According to r²SCAN, a ruthenium(IV) oxide(100) slab (C2/m) (t_film = 6.9 Å) has an avg. NN distance rNN of 1.908 Å, an extent of the slab's atomic coordinates along the surface normal of 6.275 Å and a shortest interatomic distance d_min of 1.891 Å.
At the r²SCAN level, an AgPt3(11-20) slab (R-3m) (t_film = 8.3 Å) shows an avg. NN distance rNN of 2.674 Å, an extent of the slab's atomic coordinates along the surface normal of 7.225 Å and a shortest interatomic distance d_min of 2.622 Å.
At the r²SCAN level, the (101) surface of Ti4NbGe3 (I4/mcm) (4.5 Å film) shows an avg. NN distance rNN of 2.564 Å, an extent of the slab's atomic coordinates along the surface normal of 3.022 Å and a shortest interatomic distance d_min of 2.504 Å.
At the r²SCAN level, an ordered Ba0.5Ca0.5As(11-20) slab (P-6m2) (t_film = 14.2 Å) shows an avg. NN distance rNN of 2.822 Å and an extent of the slab's atomic coordinates along the surface normal of 12.08 Å.
According to r²SCAN, a Mo2W2V7(100) slab (C2/m) (t_film = 5.4 Å) has an avg. NN distance rNN of 2.480 Å, an extent of the slab's atomic coordinates along the surface normal of 4.689 Å and a shortest interatomic distance d_min of 2.441 Å.
At the HSE06 level, the (001) surface of BaCuAs (P213) (16.5 Å film) shows an avg. NN distance rNN of 2.672 Å, an extent of the slab's atomic coordinates along the surface normal of 15.35 Å and a shortest interatomic distance d_min of 2.294 Å.
According to r²SCAN, the (100) surface of ScHfCu (P4/nmm) (6.3 Å film) has an avg. NN distance rNN of 2.708 Å, an extent of the slab's atomic coordinates along the surface normal of 4.668 Å and a shortest interatomic distance d_min of 2.666 Å.
According to r²SCAN, the (010) surface of Tl2HgSe2 (Pbam) (11.4 Å film) has an avg. NN distance rNN of 2.691 Å, an extent of the slab's atomic coordinates along the surface normal of 9.841 Å and a shortest interatomic distance d_min of 2.437 Å.